DFT results

Q: What does MACE-MPA-0 (machine-learned potential) give for Fe$_{4}$HgPb (P$\bar{6}$m2, hexagonal)?
A: The wavenumber of the lowest-lying optical phonon at the Brillouin zone centre (negative if imaginary) is -59.79 1/cm.

Task: estimate the HSE06+D3(BJ) result for BaGaGeH (P3m1, trigonal).
Answer: calculated band gap 0.71 eV

Q: What does SevenNet-l3i5 (machine-learned potential) give for PdFePtNi (Pmmm, orthorhombic)?
A: The bulk modulus B$_{0}$ is 172 GPa.

Q: What does PBEsol give for NbPtSi$_{2}$ (Pmmm, orthorhombic)?
A: The mean atomic volume is 14.4 Å³/atom.